Task: estimate the r2SCAN+rVV10 with HSE06 band edges result for CuZn(110) in contact with fluorite-structured BaF2(111).
Answer: Schottky barrier Φn 3.52 eV

Q: What does r2SCAN with HSE06 band edges give for a Re3B contact to AlGaN2(0001) (remark: this method failed its lab check)?
A: The Schottky barrier Φn is 2.11 eV and the Schottky barrier Φp is 2.07 eV.

Task: estimate the r2SCAN with HSE06 band edges result for a V3Sn contact to SiGe(110) (remark: this method failed its lab check).
Answer: Schottky barrier Φn 0.48 eV and Schottky barrier Φp 0.56 eV

Q: What does r2SCAN+rVV10 with HSE06 band edges give for Ir(001) on CaWO4(001) (scheelite structure)?
A: The Schottky barrier Φn is 1.83 eV.